formula, space group, system, method, result, expt.
delafossite CoO2Pd, "R-3m, no. 166", +1% uniaxial strain parallel to [0001], PET-OMat-S (machine-learned potential), lowest optical phonon at the zone centre (negative if imaginary) 156.1 cm⁻¹, -
Al2Na2OSe3, "C2, no. 5", -, MACE-MPA-0+D3(BJ) (machine-learned potential), lowest optical phonon at the zone centre (negative if imaginary) 67.80 cm⁻¹, -
V2S, P4/nmm, -, rVV10, lowest optical phonon at the zone centre (negative if imaginary) 74.51 cm⁻¹, -
AlC2Mo2Ti, "P63/mmc, no. 194", -, PET-OMAD-S (machine-learned potential), lowest optical phonon at the zone centre (negative if imaginary) 67.28 cm⁻¹, -
Au3Pt, "C2/m, no. 12", "(001) biaxial strain, ε = -1.2%", EAM (force field), lowest optical phonon at the zone centre (negative if imaginary) 56.62 cm⁻¹, -
CSi, "Imm2, no. 44", at 15 GPa, MEAM (force field), lowest optical phonon at the zone centre (negative if imaginary) -530.9 cm⁻¹, -
AgAlS2, P3m1, -, DFT-PBEsol, lowest optical phonon at the zone centre (negative if imaginary) 48.12 cm⁻¹; mean electronic relative permittivity 8.032; long-wavelength refractive index (mean over directions) 2.834; birefringence (extraordinary less ordinary index) 0.179, "AgAlS2 (chalcopyrite, I-42d): refractive index 2.3"
ordered Ge0.25Si0.75, "P2/m, no. 10", "(010) biaxial strain, ε = -1%", optB88-vdW, lowest optical phonon at the zone centre (negative if imaginary) 77.33 cm⁻¹, -
rhombohedral Sb2Te3, -, +1.2% shear deformation between [1-100] and [11-20], MACE-MPA-0+D3(BJ) (machine-learned potential), lowest optical phonon at the zone centre (negative if imaginary) 55.34 cm⁻¹, -
Ti3AuN, Pm-3m, +2% biaxial strain in the (001) plane, DFT-HSE06, lowest optical phonon at the zone centre (negative if imaginary) 129.2 cm⁻¹, -
AgAlMo2Ru4, "R-3m, no. 166", -, DFT-r2SCAN, lowest optical phonon at the zone centre (negative if imaginary) 122.4 cm⁻¹, -
CaBeF4, I41/a, +3.6% shear strain between [110] and [001], DFT-r2SCAN, lowest optical phonon at the zone centre (negative if imaginary) 140.8 cm⁻¹; mean electronic relative permittivity 2.137; long-wavelength refractive index (mean over directions) 1.462, "unstrained CaBeF4 (I41/amd): refractive index 1.393 (at 589 nm, greatest principal value)"